DFT results

1. the reaction SiCl2F2* → SiCl2F* + F* on Si-terminated Mo3Si(110): rev-vdW-DF2 (remark: DFT didn't follow the whole path) F-Si distance in the transition state (breaking bond) 1.63 Å, magnitude of the transition state's imaginary frequency (rigid slab) 87 cm-1, net Bader charge on the adsorbate in the transition state -0.28 e, zero-point correction to the forward barrier -0.02 eV
2. T-phase (P42/nmc) ZrO2 (112) film with 8 layers of metal ions and vacuum on both sides, indexed with a = 3.6 Å, b = 3.6 Å, c = 5.2 Å, coverage of 1 NH3 per 37 Å² on each surface: r²SCAN+rVV10 (remark: not checked against measurements; it may have no barrier to the lower form; sensitive to the arrangement of H; only metastable) effective coordination number in cation layer 7 (counted from the face with the higher vacuum level) 6.1, effective coordination number in cation layer 8 (counted from the face with the higher vacuum level) 5.7
3. β-Si3N4 (space group P63/m), interstitial B, in the growth that favours it most, with chemical potentials relative to the elements of -0.51 eV for B: r²SCAN with HSE06 band edges (remark: a lower state may be missing; not checked against measurements) formation energy with Fermi level at valence band top (charge +2) 1.24 eV, formation energy with Fermi level at valence band top (charge -1) 10.89 eV, formation energy with Fermi level at valence band top (charge -2) 15.63 eV
4. amorphous Al2O3 surface bearing 7.2 OH groups per nm², reaction [C6H5S]* + MoO2Cl2 → Cl* + [C6H5S]MoO2Cl at a full inhibitor layer of benzenethiol (bound by PhSH + OH* → C6H5S* + H2O; 2.7 per nm²), supercell area 1.11 nm², p_gas = 10 Pa: transition-state theory on HSE06-D3(BJ)//r²SCAN+rVV10 (remark: not checked against measurements; from a constrained structure, not a true saddle; one patch of a glass that a learned potential made; the slab has a lower form; with estimated vibrations) Arrhenius activation energy of the reaction from the adsorbed state (400 °C) 0.33 eV, log10 of the rate constant of the reaction from the adsorbed state in s⁻¹ (400 °C) 10.8, log10 of the reverse rate constant in s⁻¹ (400 °C) 8.6, log10 of the reaction probability per collision (400 °C) 0.0